DFT results

- HF with TFA additive at 200 °C, 5000 Pa: B3LYP-D3(BJ) saddle energies with OrbMol vibrations in Eyring rates (remark: the pressure is the additive's, beside 1,000 Pa of HF) branching fraction of the additive-assisted channel in nitride etching 0.99, log₁₀(nitride etch rate, nm/min) -0.99, common logarithm of the selectivity for the nitride 5.85
- Pt2NiAl [P4/mmm]: r2SCAN mass per unit volume 14.59 g/cm^3, energy relative to competing phases -31 meV/atom, atomisation energy per atom 5.61 eV per atom, DOS(E_F) 0.42 per eV per atom